DFT results

| compound | symmetry | case | theory | result |
|---|---|---|---|---|
| ZrTeS4 | P2/m | - | PBEsol on HSE06 bands+SOC | electron mobility at 300 K (mean over directions) 72.33 cm²/(V s); hole mobility at 300 K (mean over directions) 133.1 cm²/(V s) |
| ordered AlP0.5As0.5 | P-4m2 | +1.2% uniaxial strain along [001] | PBEsol on HSE06 bands+SOC | electron mobility at 300 K (mean over directions) 644.7 cm²/(V s); electron mobility at 300 K (along the stress) 851.7 cm²/(V s); hole mobility at 300 K (mean over directions) 199.9 cm²/(V s); hole mobility at 300 K (across the stress, on average) 217.2 cm²/(V s) |
| antiperovskite Sr3NSb | Pm-3m | -3% biaxial strain in the (001) plane | PBEsol on HSE06 bands+SOC | electron mobility at 300 K (mean over directions) 158.2 cm²/(V s); electron mobility at 300 K (in the strained plane, on average) 103.3 cm²/(V s); electron mobility at 300 K (normal to the strained plane) 267.9 cm²/(V s); hole mobility at 300 K (mean over directions) 154.6 cm²/(V s); hole mobility at 300 K (in the strained plane, on average) 179.2 cm²/(V s); hole mobility at 300 K (normal to the strained plane) 105.3 cm²/(V s) |
| MgZnO2 | P4/nmm | -3% biaxial strain in the (001) plane | PBEsol on HSE06 bands+SOC | electron mobility at 300 K (mean over directions) 191.9 cm²/(V s); electron mobility at 300 K (in the strained plane, on average) 206.8 cm²/(V s); electron mobility at 300 K (normal to the strained plane) 162.2 cm²/(V s) |
| rock-salt MgSe | Fm-3m | +4.5% biaxial strain in the (110) plane | PBEsol on HSE06 bands+SOC | electron mobility at 300 K (mean over directions) 103.1 cm²/(V s); electron mobility at 300 K (in the strained plane, on average) 103.4 cm²/(V s); electron mobility at 300 K (normal to the strained plane) 102.5 cm²/(V s); hole mobility at 300 K (mean over directions) 29.55 cm²/(V s); hole mobility at 300 K (in the strained plane, on average) 13.39 cm²/(V s); hole mobility at 300 K (normal to the strained plane) 61.88 cm²/(V s) |
| MgZn2Te3 | P3m1 | - | PBEsol on HSE06 bands+SOC | electron mobility at 300 K (mean over directions) 855.0 cm²/(V s); electron mobility at 300 K (in the basal plane) 898.8 cm²/(V s); electron mobility at 300 K (along c) 767.4 cm²/(V s); hole mobility at 300 K (mean over directions) 84.96 cm²/(V s); hole mobility at 300 K (in the basal plane) 100.2 cm²/(V s); hole mobility at 300 K (along c) 54.48 cm²/(V s) |
| ZrOSe | P4/nmm | - | PBEsol on HSE06 bands+SOC | electron mobility at 300 K (mean over directions) 203.7 cm²/(V s); electron mobility at 300 K (in the basal plane) 237.7 cm²/(V s); electron mobility at 300 K (along c) 135.7 cm²/(V s); hole mobility at 300 K (mean over directions) 174.8 cm²/(V s); hole mobility at 300 K (in the basal plane) 210.4 cm²/(V s); hole mobility at 300 K (along c) 103.6 cm²/(V s) |